Computed values

AlInNSb (P3m1) | PBEsol | K0 71 GPa
Ni2Ge3 (P-3m1) | PET-OMat-S (machine-learned potential) (remark: doubtful: it relaxed to a cell whose proportions differ from the given one's by over 8%) | K0 111 GPa
Ta6ZrC7 (R-3m) | PET-OMat-S (machine-learned potential) | K0 295 GPa
NiIrSi4 (R-3m) | MACE-MPA-0 (machine-learned potential) | K0 169 GPa
Cu (Fm-3m) | LDA (remark: doubtful) | K0 198 GPa; vs measured: bulk modulus = 137.8 GPa
In3I2Br (P-6m2) | PET-OMAD-S (machine-learned potential) | K0 17 GPa
Ba3SnTa2O9 (P-3m1) | MACE-MPA-0 (machine-learned potential) | K0 107 GPa
ordered Ta0.5Nb0.5O2 (I41md) | PET-OMat-S (machine-learned potential) | K0 236 GPa
ordered AgSe0.5S0.5 (R-3m) | PET-OMat-S (machine-learned potential) | K0 80 GPa
Sn2In2Au (I4mm) | PBEsol | K0 57 GPa
PbSe (Fm-3m), lattice parameters set to PbS values | PET-MAD-S 1.6 (machine-learned potential) | K0 74 GPa; vs measured: unstrained PbSe (Fm-3m): bulk modulus = 50 GPa
ordered Ge0.2Si0.8C (P3m1) | PET-OMat-S (machine-learned potential) | K0 200 GPa